LDA gives a neutral Y vacancy in YScN2 in R-3m (28-atom cell, from the pure elements) (remark: doubtful: it includes the strain energy of another functional's geometry) a formation energy of 9.2 eV. rev-vdW-DF2 gives a neutral Si vacancy (site 8 of 9) in Ge5Si9C2 in Pm (32-atom cell, from the pure elements) (remark: doubtful: it includes the strain energy of another functional's geometry) a formation energy of 1.1 eV. HSE06 predicts that a neutral Mg self-interstitial (Mgᵢ) in D019 Mg₃Y (supercell size: 24 atoms, chemical potential limit: Mg-rich) (remark: doubtful: it includes the strain energy of another functional's geometry) has a formation energy of 1.5 eV. PET-MAD-S 1.6 (machine-learned potential) predicts that neutral H at an interstitial site (Hᵢ) in Bi₂RuSc₆ in #189 (27 atoms per supercell, pure elements as reference) has a formation energy of -0.8 eV. HSE06 gives a neutral Zn antisite on the W site (Zn_W) in Ru₂WZn in #225 (32 atoms per supercell, pure elements as reference) (remark: doubtful: it includes the strain energy of another functional's geometry) a formation energy of 1.4 eV. r2SCAN predicts that a neutral Sn antisite on the Zn site (Sn_Zn) (4-fold site) in AgBa₂Sn₄Zn₃ in #115 (30 atoms per supercell, pure elements as reference) has a formation energy of 0.3 eV. mBEEF gives a neutral Se antisite on the Sn site (Se_Sn) (3-fold site) in Ge₂SeSn₂Te₃ in #160 (32 atoms per supercell, pure elements as reference) (remark: doubtful: it includes the strain energy of another functional's geometry) a formation energy of 1.5 eV. rVV10 gives a neutral S vacancy (site 5 of 5) in Hf3ZrS5Se3 in P3m1 (36-atom cell, from the pure elements) a formation energy of 4.1 eV. PET-MAD-S 1.6 (machine-learned potential) predicts that a neutral C vacancy defect (v_C) (site 4 of 4) in C₆HfTa₅ in #123 (48 atoms per supercell, pure elements as reference) has a formation energy of 0.6 eV. rSCAN predicts that a neutral P vacancy defect (v_P) in CNb₂P in #194 (32 atoms per supercell, pure elements as reference) (remark: doubtful: it includes the strain energy of another functional's geometry) has a formation energy of 2.6 eV. MACE-MPA-0 (machine-learned potential) gives a neutral Sr antisite on the Zn site (Sr_Zn) in OSb₂Sr₂Zn₂ in #194 (42 atoms per supercell, pure elements as reference) a formation energy of 0.4 eV. HSE06 predicts that a neutral C interstitial in LaRh3Ga2 in P6/mmm (36-atom cell, from the pure elements) (remark: doubtful: it includes the strain energy of another functional's geometry) has a formation energy of 1.8 eV.